Simulation summary

- Ac3GeS2 in I4/mmm, (001) surface: r2SCAN work function 2.03 eV